Calculated properties

| Compound | Space group | Functional | Result |
|---|---|---|---|
| AuAlS$_{2}$ (gold aluminum sulfide) | I4/mcm | PBEsol | formation energy -0.54 eV per atom |
| I$_{2}$Cl | C2 | LDA | volume 33.8 Å³ per atom |